Calculated properties

Compound; System; Method; Remark; Result
reaction Ru(C6H6)(chd)* → Ru(cyclo[CH2CHCHCHCHCH])(C6H6)* + H* on Ru(0001) precovered with 7.5 NH per nm²; 1.59 nm² cell, chd: 1,3-cyclohexadiene; rev-vdW-DF2; "this method missed its lab check on clean surfaces' barriers; any barrier to entering the layer is left out"; ETS − E(gas-phase reactant) 0.04 eV
*MoO2Cl2 → *MoO2Cl + *Cl on Mo(110) predosed with hydrogen to 10.7 atoms nm⁻²; cell cross-section 1.12 nm^2; RPBE//rev-vdW-DF2; -; "ETS − E(gas-phase reactant) -1.54 eV; TS energy shift, covered minus clean surface, gas-referenced 0.85 eV"
reaction Rh(acac)3* → Rh(acac)2* + acac* on Rh(111) precovered with 2.5 CH3 per nm²; 1.57 nm² cell, acac: acetylacetonate; rev-vdW-DF2; "this method missed its lab check on clean surfaces' barriers; the layer rearranges into a higher form than its reference, and a lower one may exist; the search may have missed a lower arrangement of the layer; any barrier to entering the layer is left out; DFT didn't follow the whole path; the saddle is mainly another motion than the bond's breaking"; ETS − E(gas-phase reactant) -1.18 eV